Calculated properties

At the revTPSS level, orthorhombic Ga2Al4P3As3 [Pmm2] shows a hole effective mass (harmonic mean over directions) of 0.274 m₀. According to r2SCAN+rVV10, orthorhombic ordered Mg0.5Hg0.25Zn0.25Te [Pmm2] has a ΔHf of -0.7 eV per atom. At the HSE level, monoclinic ordered Si0.5Sn0.25Ge0.25 [Cc] shows a smallest first-neighbour distance of germanium of 2.413 Å and a longest Ge bond length in the first coordination shell of 2.634 Å. At the optB86b-vdW level, Sn2AsTe [R-3m] (remark: doubtful) shows an average vF of 6.997 10⁵ m/s. At the GGA-PBEsol level, triclinic rubidium tin indium fluoride (RbSnInF6) [P1] (remark: doubtful) shows a lattice parameter a of 5.203 Å. According to HSE, monoclinic scandium niobium oxide (ScNbO4) [C2/m] (+1.6% biaxial strain in the (001) plane) (remark: without LO-TO splitting) has a highest phonon wavenumber at q = 0 (without LO–TO splitting) of 880 cm-1. At the r2SCAN+SOC level, orthorhombic K4Br2IClF4 [Amm2] shows a ΔHf of -2.0 eV per atom. At the HSE03 level, orthorhombic Sc-Ni-In compound ScNi4In [Cmmm] (remark: without LO-TO splitting) shows a highest phonon wavenumber at q = 0 (without LO–TO splitting) of 343 cm-1. According to GGA-PBEsol, rhombohedral Sn2Ge5Pb [R3m] has a ΔHf of 0.1 eV per atom. According to r²SCAN, monoclinic strontium ruthenium mercury oxide (Sr2RuHgO6) [C2/m] (on the lattice of Sr2RuZnO6) has a lowest Γ-point phonon frequency excluding acoustic modes (imaginary reported as negative) of -101.5 cm-1. According to BLYP, Ni2In3 [P-3m1] (+2% biaxial strain in the (11-20) plane) has a density of states N(E) averaged over approximately EF ± 0.2 eV of 0.337 states/eV per atom. At the WC level, monoclinic ordered Cs2Te0.5Se0.5S2 [Cm] shows a theoretical bandgap of 1.1 eV. According to GGA-PBEsol, trigonal titanium molybdenum ruthenium nitride (TiMo2RuN4) [P-3m1] has a lowest Γ-point phonon frequency excluding acoustic modes (imaginary reported as negative) of 64.73 cm-1. At the HSEsol level, cubic Ir-Zn-Ga compound Ir2ZnGa [Fm-3m] shows a theoretical bandgap of 0.0 eV. According to GGA-PBEsol, rhombohedral gold bismuth sulfide (AuBiS2) [R-3m] (+1.5% biaxial strain in the (0001) plane) has a V/N of 29 Å³ per atom. At the PET-OMat-S (machine-learned potential) level, 2H-YCuO2 (-1.6% biaxial strain in the (10-10) plane) shows an energy difference ΔE with respect to the unstrained lattice of 6.871 meV/atom and an average in-plane stress (tensile positive) of -4.426 GPa. According to r²SCAN, tetragonal sodium cadmium tin sulfide (Na2CdSnS4) [I-4] (+2.25% shear strain between [110] and [001]) has a nearest-neighbor distance averaged over all atoms of 2.512 Å, a smallest first-neighbour distance of sodium of 2.726 Å and a longest Na bond length in the first coordination shell of 2.834 Å. According to MACE-MPA-0 (machine-learned potential), monoclinic Sr-Mg-Al-In compound Sr2MgAlIn2 [Cm] has a ΔHf of -0.3 eV per atom. According to SCAN+rVV10, rhombohedral cobalt tantalum oxide (CoTaO3) [R-3] has a maximum spin magnetic moment on a single atom of 1.987 Bohr magnetons. According to SevenNet-0 (machine-learned potential), orthorhombic manganese nickel oxide (MnNiO2) [Cmmm] (at 4 GPa) has a V/N of 10 Å³ per atom. At the r²SCAN level, orthorhombic titanium ruthenium silicide (TiRuSi) [Pnma] shows a density of states N(E) averaged over approximately EF ± 0.4 eV of 0.443 states/eV per atom, a Voigt–Reuss–Hill shear modulus of 83.83 GPa, a Hill Young's modulus EH of 220.9 GPa, a νH of 0.318, a polycrystalline longitudinal sound velocity of 6.802 km/s and a transverse acoustic velocity vT in polycrystalline form of 3.515 km/s. At the TPSS level, AuSn [Pnma] (remark: doubtful: it includes the strain energy of another functional's geometry) shows a ΔHf of -0.2 eV per atom. Experimentally, AuSn (hexagonal, P63/mmc) has a formation enthalpy of -30.5 kJ/mol, or -0.158 eV/atom (298 K). According to rMS-RPBEl, tetragonal lanthanum magnesium zinc nitride (La2MgZnN) [P4/mmm] has a density of states N(E) averaged over approximately EF ± 0.2 eV of 0.736 states/eV per atom. According to rVV10, 3R-NbS2 (-0.5% biaxial strain in the (0001) plane) has a density of states N(E) averaged over approximately EF ± 0.2 eV of 0.972 states/eV per atom, an average vF of 2.106 10⁵ m/s, an energy difference ΔE with respect to the unstrained lattice of 0.659 meV/atom and an average in-plane stress (tensile positive) of -1.150 GPa.